Calculated properties

With ωB97X-D3(BJ), we obtain for the gas-phase oxidative addition IrCp + HI → IrHCpI an activation entropy at 298 K and 1 bar (from separated reactants, triplet path) of -138.5 J/(mol K) and a zero-point contribution to the activation enthalpy (from separated reactants, triplet path) of 2.5 kJ/mol.
With ωB97X-D3(BJ), we obtain for the gas-phase abstraction channel Co(tmeda)Cl2 + O → Co(CH3N(CH2)CH2CH2N(CH3)CH3)Cl2 + OH (tmeda: tetramethylethylenediamine) an activation entropy at 298 K and 1 bar (from separated reactants, quartet path) of -158.4 J/(mol K) and a zero-point contribution to the activation enthalpy (from separated reactants, quartet path) of -7.3 kJ/mol.
With ωB97X-D3(BJ), we obtain for the gas-phase abstraction Ta(CH3O)5 + NH2 → Ta(CH3O)4(HCHO) + NH3 an activation entropy at 298 K and 1 bar (from separated reactants, doublet path) of -165.6 J/(mol K) and a zero-point contribution to the activation enthalpy (from separated reactants, doublet path) of 3.5 kJ/mol.
With ωB97X-D3(BJ), we obtain for the gas-phase protolysis MoCl4 + H2O2 → Mo(OOH)Cl3 + HCl an activation entropy at 298 K and 1 bar (from separated reactants, triplet path) of -165.3 J/(mol K) and a zero-point contribution to the activation enthalpy (from separated reactants, triplet path) of -6.0 kJ/mol.
Calculations on the reaction of Zr(OH)2Cl2 with H2O to form Zr(OH)3Cl and HCl in the gas phase with ωB97X-D3(BJ) yield an activation entropy at 298 K and 1 bar (from separated reactants, singlet path) of -141.6 J/(mol K) and a zero-point contribution to the activation enthalpy (from separated reactants, singlet path) of -6.4 kJ/mol.
With ωB97X-D3(BJ), we obtain for the gas-phase oxidative addition Ru(CO)4 + H2S → RuH(SH)(CO)4 an activation entropy at 298 K and 1 bar (from separated reactants, singlet path) of -149.2 J/(mol K) and a zero-point contribution to the activation enthalpy (from separated reactants, singlet path) of 1.9 kJ/mol.
With ωB97X-D3(BJ), we obtain for the gas-phase protolysis Ru(CH2CHCH2)2(cod) + CH3OH → Ru(CH2CHCH2)(CH3O)(cod) + CH3CHCH2 (cod: 1,5-cyclooctadiene) an activation entropy at 298 K and 1 bar (from separated reactants, singlet path) of -166.4 J/(mol K) and a zero-point contribution to the activation enthalpy (from separated reactants, singlet path) of -7.8 kJ/mol.
Calculations on the abstraction reaction B(CH3)3 + CF3 → B(CH2)(CH3)2 + CHF3 in the gas phase with ωB97X-D3(BJ) yield an activation entropy at 298 K and 1 bar (from separated reactants, doublet path) of -147.9 J/(mol K) and a zero-point contribution to the activation enthalpy (from separated reactants, doublet path) of -9.1 kJ/mol.
Calculations on the gas-phase ligand exchange YCl3 + SiH2I2 → YCl2I + SiH2ClI with ωB97X-D3(BJ) yield an activation entropy at 298 K and 1 bar (from separated reactants, singlet path) of -170.2 J/(mol K) and a zero-point contribution to the activation enthalpy (from separated reactants, singlet path) of 2.9 kJ/mol.
Calculations on the gas-phase protolysis Si(CH3)3(N(CH3)2) + CH3CH2OH → Si(CH3)2(N(CH3)2)(OCH2CH3) + CH4 with ωB97X-D3(BJ) yield an activation entropy at 298 K and 1 bar (from separated reactants, singlet path) of -189.3 J/(mol K) and a zero-point contribution to the activation enthalpy (from separated reactants, singlet path) of -2.0 kJ/mol.
With ωB97X-D3(BJ), we obtain for the bimolecular oxidative-addition reaction between CoCl2(g) and H2O(g) producing CoH(OH)Cl2(g) an activation entropy at 298 K and 1 bar (from separated reactants, doublet path) of -129.4 J/(mol K) and a zero-point contribution to the activation enthalpy (from separated reactants, doublet path) of -2.9 kJ/mol.